Simulation summary

Mn9AgIr2N3 [P-3m1]
functional: PBE
average volume per atom: 12.2 Å³/atom

Ga2AlN2P [P3m1], O substituting for N (site 4 of 4), 1 in 12
functional: PBE
a-axis lattice constant: 3.422 Å
lattice parameter c: 16.89 Å
mean distance between the dopant and its 4 nearest neighbours: 2.107 Å
relative variation of the volume per atom: 1.292 %

NbRu2Al [Fm-3m], (110) surface, 4.3 Å film
functional: r2SCAN
surface formation energy: 2.64 J m⁻²

MgAg2 [Immm], (001) surface, 17.7 Å film
functional: PBE+SOC
WF: 3.86 eV